CCSD(T)//ωB97X-D3(BJ) gives the gas-phase electron-impact dissociative ionization RhCl(NH$_{2}$) + e⁻ → NH$_{2}$⁺ + RhCl + 2e⁻ (remark: not checked against measurements; a ground state's spin is unsure) a thermochemical threshold at 0 K of 13.69 eV.
ωB97M-V//ωB97X-D3(BJ) gives the gas-phase dissociative ionization e⁻ + Y(tBu)Cl2 → YCl2⁺ + tBu + 2 e⁻ (remark: not checked against measurements) a thermochemical threshold at 0 K of 9.11 eV.
PBE0-D3(BJ)//ωB97X-D3(BJ) gives the gas-phase dissociative electron attachment e⁻ + Ir(EtCp)(C2H4) → Ir(EtCp)⁻ + C2H4 (remark: not checked against measurements) a thermochemical threshold at 0 K of 2.03 eV.
r2SCAN-D4//ωB97X-D3(BJ) gives the gas-phase dissociative ionization e⁻ + NSi2H6 → SiH3NSiH2 + H⁺ + 2 e⁻ (parent molecule: disilylaminyl radical) (remark: not checked against measurements) a thermochemical threshold at 0 K of 15.47 eV.
ωB97M-V//ωB97X-D3(BJ) predicts that the F⁻ + TiF$_{3}$(OH$_{2}$)⁺ ion-pair channel of gas-phase TiF$_{4}$(OH$_{2}$) under electron impact (remark: not checked against measurements) has a thermochemical threshold at 0 K of 9.60 eV.
PBE0-D3(BJ)//ωB97X-D3(BJ) gives the gas-phase dissociative electron attachment e⁻ + SiF3(OH) → SiF2(OH)⁻ + F (remark: not checked against measurements) a thermochemical threshold at 0 K of 4.85 eV.
B2GP-PLYP-D3(BJ)//ωB97X-D3(BJ) gives the gas-phase dissociative electron attachment e⁻ + Ru(EtCp)Et → RuEt + EtCp⁻ (remark: not checked against measurements; a species has a lower, rearranged form) a thermochemical threshold at 0 K of 2.87 eV.
CCSD(T)//ωB97X-D3(BJ) predicts that the gas-phase electron-impact dissociative ionization SnH(OH)$_{2}$ + e⁻ → OH⁺ + SnH(OH) + 2e⁻ (remark: not checked against measurements) has a thermochemical threshold at 0 K of 15.30 eV.